DFT results

We ran MACE-MPA-0 (machine-learned potential) on IrTiSr2O6 [C2/m, no. 12] and found that its Voigt–Reuss–Hill shear modulus is 42.46 GPa, its E_Hill is 116.7 GPa, its Poisson's ratio from the Hill-averaged bulk and shear moduli is 0.374, its polycrystalline longitudinal sound velocity is 5.578 km/s, its speed of sound (shear waves, polycrystal) is 2.502 km/s and its Debye temperature (elastic) is 361.9 K. When Nb3Ge2 [P4/mbm, no. 127] is calculated with PET-OMat-S (machine-learned potential), the mean atomic volume is 17.0 Å3/atom.